DFT results

CsUAuSe3 (space group Cmcm) / r2SCAN / maximum site-projected spin moment: 2.127 Bohr magnetons
TaSn3SSe7 (space group P3m1, trigonal) / optB88-vdW / density of states N(E) averaged over approximately EF ± 0.4 eV: 0.210 states/eV per atom
ZrPdGe (space group P2_1/m, monoclinic) / r2SCAN / density of states N(E) averaged over approximately EF ± 0.4 eV: 0.324 states/eV per atom
Ti5Cu (space group Cmmm, orthorhombic) / r2SCAN / calculated electronic band gap: 0.0 eV